First-principles data

crystal  space group  case  functional  remark  result
ordered RuGe0.5Si0.5  P4/mmm  -2% (110) biaxial strain  r2SCAN  -  V/N 12.8 Å³/atom
ordered Zr0.5Ti0.5VSi2  Pmm2  -  LDA  doubtful: it includes the strain energy of another functional's geometry  formation energy -0.47 eV/atom
GeTiO3  Pm-3m  -  optB86b-vdW  -  V/N 11.6 Å³/atom
AlAuSc  F-43m  -  MACE-MPA-0 (machine-learned potential)  -  GH 21.15 GPa; Young's modulus (Voigt–Reuss–Hill average) 57.50 GPa; elastic stiffness constant C11 96.58 GPa; elastic stiffness constant C12 54.12 GPa; elastic stiffness constant C44 21.09 GPa; Poisson's ratio (Voigt–Reuss–Hill average) 0.360